Simulation summary

across-type hop 2 of one Si atom along Si³⁺–Ge–Si⁴⁺ at the Si(001)–SiO2 boundary (model A, 124° Si–O–Si bridge with its O replaced by Ge) was studied in r2SCAN (CP2K, relaxed, arrangements: 3, basis: DZVP), where its ΔE of the hop equals 0.130 eV.